First-principles data

formula & symmetry & case & method & remark & result \\
\hline
MoO2Cl2 adsorbed on bare rutile GeO2(110) & - & coverage 0.93 per nm², intact & r²SCAN+rVV10 & - & Q$_{Bader}$(adsorbate), net -0.04 e; vacuum level shift upon adsorption -0.01 eV \\
β-gallia & C2/m, No. 12 & Ge$_{Ga}$-N$_{O}$ complex, charge +1, spin 1/2, on the Ga site with 4 O at a mean 1.84 Å and the O site with 3 Ga at a mean 1.87 Å, about C1 symmetry, nucleus: Ge with 3 O at 1.76 to 1.77 Å and 1 N at 1.83 Å, part of the defect, 1.83 Å from the atom with the most spin & r²SCAN on HSE06 geometries & the isotropic part lacks core polarization & isotropic component of the germanium-73 hyperfine tensor 19.5 MHz; ⁷³Ge axial hyperfine parameter b (defined by A∥ = a + 2b) 0.59 MHz \\
amorphous Ga-Zn oxide (Ga:Zn = 2:1) & - & H atom (neighbours Ga at 1.56 Å (which has 3 O); nearest O at 2.58 and 2.75 Å) at interstitial H (charge -1; as H on metal; nearest metals Ga at 1.6 Å, Ga at 2.7 Å, Zn at 3.0 Å, Zn at 3.0 Å and Ga at 3.1 Å) & LAK on r²SCAN geometries & such values missed their lab check, which had only other elements; a learned potential made the glass; usually not the lowest form at this charge & ²H C_Q 0.082 MHz; electric field gradient asymmetry parameter 0.05 \\
amorphous oxide of Ga and Zn in the atomic ratio 5:1 & - & O atom (bonded to 2 Ga and 2 Zn; 3.75 Å from the defect) at an O vacancy with one H 2.4 Å away (charge -1; as H on metal; the missing O was bonded to 3 Ga; the metals nearest to the vacant site are Ga at 1.5 Å, Ga at 1.7 Å, Ga at 2.1 Å, Ga at 3.1 Å and Zn at 3.4 Å) & LAK on r²SCAN geometries & such values missed their lab check; a learned potential made the glass; metals trap two of the electrons; the sign means little, as η is near 1 & ¹⁷O C_Q -2.65 MHz \\
HfZrO4 & Pc & Ta on Hf's site, net spin 0 μB at charge +1 and 1 μB at charge 0 & HSE06 & - & (0/+) donor level above the valence band 4.66 eV; donor ionization energy (0/+) 0.96 eV \\
Hf$_{0.5}$Zr$_{0.5}$O$_2$ in the tetragonal P42/nmc structure with Ag replacing 6.25% of the cations, charge-balanced by vacancies on 4.69% of the O sites & - & 0 GPa, Hf$_{15}$Zr$_{15}$Ag$_2$O$_{61}$ quasirandom supercell, single configuration & r²SCAN+rVV10 & the tetragonal cell is distorted, and is tetragonal only on average & cell volume normalized per cation site 33.54 Å3 \\
hydroxyl-covered alpha-Al$_2$O$_3$(0001) with 15.3 OH groups per square nanometer in bridging positions & - & etch step *Al + *OH + HF(g) + H2O(g) → *Al-F + H2O(g) + H2O(g) (HF turning OH into H2O, with H2O as the proton's relay), surface area of 1.37 nm² per cell & r²SCAN+rVV10 & not checked against measurements; a lower path may exist; a surface atom is also pulled from its site & E$_a$ from the adsorbed state 1.61 eV; transition state energy with respect to the separated reactants 0.22 eV; reverse barrier from the adsorbed products 0.36 eV \\
hydroxylated wurtzite ZnO(0001), with 5.6 bridging OH per nm² & - & Zn atom (in C2H5OZn; bonded to O, and to 2 O of the surface) of the adsorbed product of the step O-ZnEt* + N2O → O-Zn(OEt)* + N2 (earlier: ZnEt2 binds at O-H and loses Et as C2H6), coverage 0.92 per nm² & HSE06 ΔSCF on r²SCAN+rVV10 geometries & its lab check passed, but had no case like this; the slab has an unscreened polarization field; the slab's own field lowers the top's lines by roughly 0.2 eV against the substrate's; the product may have lower forms & Zn 2p3/2 CLS relative to the substrate component 0.82 eV \\
amorphous HfO2 on amorphous InGa3Zn2O8 & - & In atom (bonded to 7 O at 2.14 to 2.50 Å; 3.0 Å from the defect's centre; 1.7 Å into the amorphous InGa3Zn2O8 from the interface) at a Ga vacancy with added 3 H (charge 0; 2.5 Å into the amorphous InGa3Zn2O8 from the interface) in a stack & r²SCAN ΔSCF on HSE06 geometries & atoms' shifts narrowly missed their lab check; one small model of the interface & In 3d binding energy shift relative to the average inside the defect-free amorphous InGa$_3$Zn$_2$O$_8$ 0.14 eV \\
wurtzite AlN & P63mc & Pt on Al's site, charge -2, spin 1/2, about C1 symmetry, nucleus: N with 3 Al at 1.81 to 1.85 Å and 1 Pt at 2.17 Å, 2.17 Å from the atom with the most spin & HSE06 & - & isotropic ¹⁴N hfcc 12.8 MHz; dipolar hyperfine coupling T of ¹⁴N (A∥ = A$_{iso}$ + 2T) 5.09 MHz; quadrupolar coupling constant C$_Q$ for nitrogen-14 2.00 MHz; asymmetry parameter η 0.05; ∫(ρ↑ − ρ↓) dV over the atom's Voronoi cell 0.097 electrons; PAW-sphere s spin population of the atom 0.005 electrons \\
amorphous oxide of In and Ga in the atomic ratio 1:2 & - & In atom (bonded to 6 O; 3.88 Å from the defect) at an O vacancy (charge +2; the missing O was bonded to 1 In and 2 Ga; nearest metals Ga at 2.1 Å, In at 2.1 Å, Ga at 2.2 Å, Ga at 2.6 Å and Ga at 3.4 Å) & r2SCAN & not checked against measurements; a learned potential made the glass; without the cell's charged background, about 0.2 eV higher per unit of positive charge; with the core hole its sign may differ & In 1s binding energy shift in the initial-state approximation, relative to the In mean in the pristine film -0.17 eV; initial-state In 1s core-level binding energy shift relative to the same atom in the defect-free structure 0.02 eV \\
reaction RhCp(CO)2* → RhCp(CO)* + CO* on Rh(111) precovered with 5.7 CO per nm² & - & in-plane cell area 1.57 nm² & RPBE//rev-vdW-DF2 & the clean surface's value is doubtful & transition-state destabilisation relative to the clean surface, both energies referenced to the gas (positive = less stable) 0.28 eV \\